Calculations on a short-circuited metal-ferroelectric-metal capacitor of P4mm PbTiO₃(001) with RuO₂-terminated SrRuO₃(001) as the metal (17 cation planes thick, ending in PbO, cubic perovskite SrRuO3 strained to fit the film, abrupt single-domain model, with La in place of all the outermost cations at its top interface, polarized away from the top interface, reached by spontaneous reversal from the opposite polarity, at the interface that the polarization points away from) with r²SCAN+rVV10 (remark: not checked against measurements; the film reconstructed here) yield an areal density of contacts from the film's La to the electrode's Ru of 26.6 per nm², a shortest length of contacts from the film's La to the electrode's Ru of 3.42 Å, a mean length of contacts from the film's La to the electrode's Ru of 3.42 Å, an areal density of contacts from the film's La to the electrode's Sr of 6.6 per nm², a shortest length of contacts from the film's La to the electrode's Sr of 4.09 Å and a mean length of contacts from the film's La to the electrode's Sr of 4.09 Å.